Formula, Space group, Case, Method, Remark, Surface energy [J/m²], measured
Sc3CrO6 (0001), R-3, -, r2SCAN+U, -, 1.6, -
Au3Ga(NO2)4(NO3)16, P-1, (100) surface, r2SCAN+rVV10, -, 0.2, -
SiO2, C2/m, (110) surface, r2SCAN+rVV10, -, 1.1, "SiO2 (amorphous): mean surface energy 0.26 J/m² (296 K, total surface energy, anhydrous, heat of solution)"
NaLaPb2, P4/mmm, (311) surface, DFT (LDA), -, 0.7, -
Ca7CdZn8O16 (10-1), Cm, -, DFT (r2SCAN), -, 1.0, -
YAu (111), Cmcm, -, r2SCAN+rVV10, -, 1.3, -
YSb3O9, P21/m, (102) surface, DFT (r2SCAN), -, 1.4, -
ScSiTe3, P21/m, (001) surface, r2SCAN+rVV10, -, 0.1, -
Sr3Ta4O12 (310), Im-3, -, DFT (r2SCAN), -, 1.3, -
Cu2CdSnTe3S, Cm, (021) surface, DFT (r2SCAN), may be polar, 0.3, -
GaSn16(BF4)7F28, Cm, (100) surface, r2SCAN+rVV10, -, 0.2, -
LiMg2Ag2, Cmcm, (001) surface, DFT (r2SCAN), -, 0.9, -